amorphous SiO$_2$ with 4.1 OH/nm², reaction O-H* + O-SiH2(NHtBu)* → (O)2SiH2* + tBuNH2 (later ligand exchange; following O-H* + SiH2(NHtBu)2 → O-SiH2(NHtBu)* + tBuNH2; the grafted Si is bonded to one O of the surface), 1.45 nm² surface cell | ωB97M-V//r2SCAN+rVV10 with a CCSD(T) cluster correction (remark: r2SCAN+rVV10 missed its lab check on barriers; may be largely strain; one patch of a glass that a learned potential made) | ΔE‡ (from the start of the path): 0.53 eV | ΔE‡_rev (adsorbed products): 0.43 eV | ΔE‡_overall, largest rise from any state to a subsequent one, desorption step included: 0.79 eV
Si(100)-(2×1), with one H on each dimer atom, reaction Si-H* + BuSH → Si-SBu* + H2 (BuSH = butanethiol), 1.18 nm² cell | optB88-vdW//r2SCAN+rVV10 (remark: r2SCAN+rVV10 missed its lab check on barriers) | activation barrier from the adsorbed state: 1.67 eV | ΔE$_{TS}$ (vs. separated reactants): 1.16 eV